DFT results

We ran r2SCAN meta-GGA on Cr₂GaCsO₈ [C2/m] and found that its D_calc is 3.63 g/cm3, its energy above the convex hull of competing phases is -36 meV/atom and its crystal binding energy relative to isolated atoms is 4.75 eV per atom.